Calculated properties

Within r2SCAN meta-GGA, the (110) surface of Rh2NiAl [Fm-3m] (6.2 Å film) is found to have a density of states within about 0.2 eV of the Fermi level of 0.567 states/eV per atom, a spin polarisation near the Fermi level of -36.91 % and a largest spin moment on one atom of 1.165 μB. Within r2SCAN+rVV10, a magnesium-for-aluminum substitution (MgAl) in AlNbRu₂ [Fm3̄m] (1 in 8) is found to have a substitution energy of 1.72 eV. A selenium-for-nickel substitution (SeNi) in γ-nickel orthosilicate (1 in 8) was studied in RS-DDH, where its calculated widest gap near the Fermi level equals 2.659 eV, its calculated gap between filled and empty levels equals 2.659 eV, its net spin moment of the cell equals 14 μB and its largest spin moment on one atom equals 1.722 μB. Within HSE06 hybrid DFT, the AlIrMo(100) surface [Imma] (13.7 Å film) is found to have a work function of 5.09 eV. Within r2SCAN meta-GGA, a neutral missing vanadium atom (Va_V) in O₆UV₂ [P3̄1m] (27-atom cell) is found to have a net spin moment of the cell of 7 μB and a largest spin moment on one atom of 1.202 μB. Within DFT-LDA, AlFeRuTi [F4̄3m] (remark: doubtful: it includes the strain energy of another functional's geometry) is found to have a formation energy of -0.64 eV per atom. the ordered Sn₀.₅Ge₀.₅(001) surface [Pmma] (18.5 Å film, hydrogen-capped) was studied in GGA-PBEsol, where its work function equals 4.43 eV. A palladium-for-platinum substitution (PdPt) in Al₃CuNi₃Pt [P4mm] (1 in 4) was studied in PET-OMat-S (machine-learned potential), where its substitution energy equals 0.13 eV.